Nb$_2$Ti$_3$C$_4$ in #12 was studied in r2SCAN, where its resistivity–mean free path product along the worst axis equals 30.6 ×10⁻¹⁶ Ω m².
Within r2SCAN, GaSrGe in #156 is found to have a shear elastic modulus of 39.0 GPa, a Young's modulus E of 92.9 GPa, a Poisson's coefficient ν of 0.19, a mass density of 5.10 g/cm^3, a modulus of hydrostatic compression of 48.1 GPa and an elastic anisotropy (universal index) of 0.45.
Within r2SCAN+rVV10, C$_{20}$H$_{10}$ClN$_5$OS in #2 is found to have a S quadrupolar coupling constant C$_Q$ (absolute value) of 31.1 MHz, a highest S NQR frequency of 16.8 MHz, an electric field gradient V$_{zz}$ at Cl of 34.9 ×10²¹ V/m², an EFG asymmetry (Cl) of 0.12, a Cl quadrupolar coupling constant C$_Q$ (absolute value) of 69.0 MHz and a highest Cl NQR frequency of 34.6 MHz.
La2Pd2Sb in P4/mbm was studied in r2SCAN, where its absorptive part ε$_2$ of the interband dielectric function averaged from 800 to 2500 nm equals 27.
Within r2SCAN+U, MnNaP$_2$O$_7$ in #4 is found to have a m$_h$* at 21° from [101] of 2.4 m0, a hole eff. mass (b direction) of 2.7 m0 and a m$_h$* at 4° from [10−1] of 25 m0.
Within r2SCAN, inverse spinel Ga$_2$MgO$_4$ in #91 is found to have a number of electrons in occupied 4s states per Ga atom of 0.5, an occupied Ga 4s band center relative to the valence band maximum of -5.38 eV, a number of electrons in occupied 4p states per Ga atom of 0.8, an occupied Ga 4p band center relative to the valence band maximum of -3.24 eV, a number of electrons in occupied 2p states per O atom of 5.1 and an occupied O 2p band center relative to the valence band maximum of -2.02 eV.
Ti4Sn2CP in P-3m1 was studied in r2SCAN, where its shear elastic modulus equals 73.5 GPa, its Young's modulus E equals 185 GPa, its Poisson's coefficient ν equals 0.26, its mass density equals 5.99 g/cm^3, its modulus of hydrostatic compression equals 127 GPa and its elastic anisotropy (universal index) equals 0.30.
Within r2SCAN+rVV10 shifted to the HSE06 gap, C9H10ClNO3S in P-1 is found to have a static refractive index n(0) of 1.73, an ion-clamped dielectric constant of 2.99, a refractive index n (λ = 589 nm) of 1.76, an optical anisotropy Δn in the long-wavelength limit of 0.262, a birefringence at a wavelength of 589 nm of 0.289 and an Abbe no. of 30.